Computed values

Formula  Symmetry  Case  Functional  Remark  Conduction band minimum below the vacuum level [eV]  lab value
wurtzite CdTe(10-10) surface  P63mc  film thickness 11.9 Å  PBE  -  3.90  CdTe (zinc blende, F-43m): electron affinity = 4.3 eV
Ge6Si(100) surface  C2/m  16.3 Å thick hydrogen-passivated film  PBE0@PBE  -  3.23  -
magnesium vanadium oxide (MgV2O6)  C2/m  (010) surface plane, film thickness 3.5 Å  r2SCAN  -  4.90  -
sodium lanthanum oxide (NaLaO2)  I41/amd  (110) surface plane, film thickness 10.2 Å  LAK  -  1.50  -
Pt4SeS7  P3m1  sheet, 2 layers  r2SCAN+D3(BJ)  doubtful  4.96  -
hafnium titanium oxide (HfTiO4)  P21212  (010) surface plane, film thickness 10.1 Å  PBE  -  3.88  -
cadmium zinc oxide (CdZn3O4)  P3m1  (11-20) surface plane, film thickness 8.4 Å  RPBE+D3  -  4.70  -
4H-Ge(0001) surface  -  6.7 Å thick hydrogen-passivated film  PBE  -  4.05  -
InTaO4  -  (001) film, about 8 Å thick  HSE06@PBE  -  3.53  -
Sn2S3Se  -  two-dimensional crystal  HSE06@PBE  -  4.95  -
SnGeO4(100) surface  Cmmm  film thickness 9.7 Å  PBE+D3  -  7.05  -
alpha-Bi2Se3  -  two-dimensional crystal, N = 3 layers  r2SCAN+rVV10  -  5.09  -